DFT results

1. gaseous Mg(O2CH)2, name: bis(formato)magnesium: binary-encounter-Bethe (BEB) theory on Hartree-Fock orbitals with an ωB97M-V threshold (remark: not checked against measurements) peak total electron-impact ionization cross section 10.3 Å², electron energy at the peak of the ionization cross section 96 eV
2. gaseous TeI3, name: tellurium triiodide: binary-encounter-Bethe (BEB) theory on Hartree-Fock orbitals with an ωB97M-V threshold (remark: not checked against measurements) peak total electron-impact ionization cross section 20.4 Å², electron energy at the peak of the ionization cross section 53 eV
3. gaseous GeF2(NH2)2, name: diaminodifluorogermane: binary-encounter-Bethe (BEB) theory on Hartree-Fock orbitals with an ωB97M-V threshold (remark: not checked against measurements) peak total electron-impact ionization cross section 8.95 Å², electron energy at the peak of the ionization cross section 95 eV
4. gaseous Sc(OMe)2, name: dimethoxoscandium: binary-encounter-Bethe (BEB) theory on Hartree-Fock orbitals with an ωB97M-V threshold (remark: not checked against measurements; Hartree-Fock's electronic state may differ from DFT's) peak total electron-impact ionization cross section 12.7 Å², electron energy at the peak of the ionization cross section 77 eV
5. gaseous NbO, name: niobium monoxide: binary-encounter-Bethe (BEB) theory on Hartree-Fock orbitals with an ωB97M-V threshold (remark: not checked against measurements; Hartree-Fock's electronic state may differ from DFT's) peak total electron-impact ionization cross section 6.87 Å², electron energy at the peak of the ionization cross section 66 eV
6. gaseous Ga(C5Me5)Me, name: methyl(pentamethylcyclopentadienyl)gallium: binary-encounter-Bethe (BEB) theory on Hartree-Fock orbitals with an ωB97M-V threshold (remark: not checked against measurements) peak total electron-impact ionization cross section 30.3 Å², electron energy at the peak of the ionization cross section 72 eV
7. gaseous CBr, name: bromomethylidyne radical: binary-encounter-Bethe (BEB) theory on Hartree-Fock orbitals with an ωB97M-V threshold (remark: not checked against measurements) peak total electron-impact ionization cross section 5.73 Å², electron energy at the peak of the ionization cross section 66 eV
8. gaseous Cu(acac)(NCMe), name: (acetonitrile)(acetylacetonato)copper: binary-encounter-Bethe (BEB) theory on Hartree-Fock orbitals with an ωB97M-V threshold (remark: not checked against measurements; its ionization threshold is unsure; Hartree-Fock's electronic state may differ from DFT's) peak total electron-impact ionization cross section 23.2 Å², electron energy at the peak of the ionization cross section 88 eV
9. gaseous MeCN, name: acetonitrile: binary-encounter-Bethe (BEB) theory on Hartree-Fock orbitals with an ωB97M-V threshold peak total electron-impact ionization cross section 5.79 Å²
10. gaseous YS, name: yttrium monosulfide: binary-encounter-Bethe (BEB) theory on Hartree-Fock orbitals with an ωB97M-V threshold (remark: not checked against measurements; Hartree-Fock's electronic state may differ from DFT's) peak total electron-impact ionization cross section 11.3 Å², electron energy at the peak of the ionization cross section 46 eV
11. gaseous YF2, name: yttrium difluoride: binary-encounter-Bethe (BEB) theory on Hartree-Fock orbitals with an ωB97M-V threshold (remark: not checked against measurements; Hartree-Fock's electronic state may differ from DFT's) peak total electron-impact ionization cross section 6.14 Å², electron energy at the peak of the ionization cross section 86 eV
12. gaseous SiPh(OMe)3, name: trimethoxy(phenyl)silane: binary-encounter-Bethe (BEB) theory on Hartree-Fock orbitals with an ωB97M-V threshold (remark: not checked against measurements) peak total electron-impact ionization cross section 27.0 Å², electron energy at the peak of the ionization cross section 80 eV